Computed values

We ran HSE06@PBE on Y2TaNbO8 (P2) (pressure: 8 GPa) and found that its theoretical smallest direct gap is 5.839 eV.
We ran HSE06@PBE on Si5GeN8 (Cc) (shear strain of +6.75% between the [001] and [010] directions) and found that its theoretical band gap is 5.54 eV.